cubic calcium fluoride, B(i), at the energy minimum of the migration path by r²SCAN (remark: a rival form or path lies close; not checked against measurements) => relaxation volume for q = -1, E_F at the VBM 22.7 Å^3, defect relaxation volume in charge state -1 at E_F = E_CBM 12.0 Å^3
bare Cu(111) surface, surface Cu atom (bonded to 9 Cu, and to O of the adsorbate; 0.1 Å above the adsorbate-free surface's top heavy atom; one of 2 alike) beside intact adsorbed Ti(OMe)4, coverage = 1.14/nm2 by RPBE ΔSCF on r²SCAN+rVV10 geometries (remark: its lab check passed, but had no case like this) => BE(Cu 2p3/2) relative to the Fermi edge with single-line experimental calibration 932.53 eV, E_B(Cu 2p3/2) − E_B(substrate Cu 2p3/2) -0.28 eV
fluorinated ZnO(10-10) surface of wurtzite, 11.9 F per nm², In atom (in C2H6In; bonded to 2 C, and to O and F of the surface) of reacted InMe3 (split into C2H6In (on F and O) and CH3 (on Zn)), coverage = 0.75/nm2 by r²SCAN+rVV10 (remark: the surface is metastable, as it has a lower form; other products may be lower) => In-C bond length (min) 2.13 Å, longest In-C bond distance 2.15 Å, indium–oxygen bond distance to the surface 2.22 Å, indium–fluorine bond distance to the surface 2.32 Å, height along the surface normal, measured from the adsorbate-free slab's topmost heavy atom 0.5 Å
monoclinic zirconia (space group No. 14), Ca(Zr)–Ta(Zr) pair, lowest-energy configuration for each charge state by HSE06 (remark: its two charges lie on unlike sites or axes; not checked against measurements) => (1-/2-) double acceptor level above the valence band 4.99 eV, pressure coefficient of ε(-1/-2) − E_V 8 meV/GPa, ∂(E_CBM − ε(-1/-2))/∂P -11 meV/GPa
boron arsenide (space group No. 216), fully relaxed (001)[110] shear deformation by PBEsol (remark: the same calculation in r2SCAN missed its lab check) => ideal shear strength (first maximum of the true stress) 30.0 GPa
rutile titanium dioxide (space group No. 136), Mo(Ti), charge -1, spin 3/2, about D2h symmetry, nucleus: Ti with 6 O at 1.92 to 2.00 Å, 3.56 Å from the atom with the most spin, mean of 4 alike by r²SCAN on HSE06 geometries (remark: not checked against measurements) => ⁴⁷Ti quadrupolar coupling constant -11.0 MHz
SiH3CH3(ads) → CH3(ads) + SiH3(ads) on Si-terminated MoSi2(112) (tetragonal phase) precovered with 16.9×10¹⁴ F atoms/cm², slab cell with a surface area of 1.24 nm² by optB88-vdW//rev-vdW-DF2 (remark: the same calculation in rev-vdW-DF2 missed its lab check on clean surfaces' barriers; the surface itself rearranges; the layer rearranges into a higher form than its reference, and a lower one may exist; the layer has a lower arrangement that the search missed; may include a further rebuilding of the surface) => activation energy of the reverse reaction from the separately adsorbed products 2.52 eV
superlattice of alternating (110) layers of perovskite BaTiO3 and BaSnO3, cation planes per layer: 1 and 1 alternating, stress: 0, space group: P4mm, axes: pseudocubic, a ≤ b by PBEsol (remark: not checked against measurements) => cell length a 4.030 Å, length of lattice vector b 4.030 Å, unit-cell edge length c 4.119 Å, V/Z 66.89 Å^3, mean interoctahedral B–X–B bond angle 176.1 °